When H-decorated O vacancy near the interface of amorphous Al2O3 on amorphous InGaZnO4 (0.6 Å from interface 1 on the amorphous Al2O3 side) is calculated with r2SCAN (remark: one site in one model; a lower structure may be missing; the passivant doesn't stay bonded at the defect; its depth differs with its charge; not checked against measurements), the Eb(H) referenced to H interstitial 5.2 Å inside a-Al2O3, bound > 0, EF = EV of a-InGaZnO4 is 0.19 eV, the Eb (positive if bound) vs. interstitial H 5.2 Å into amorphous Al2O3, EF at mid-gap of amorphous InGaZnO4 is 0.19 eV and the H binding energy relative to interstitial H 5.2 Å into a-Al2O3, positive if bound, EF at the CBM of a-InGaZnO4 is 0.19 eV.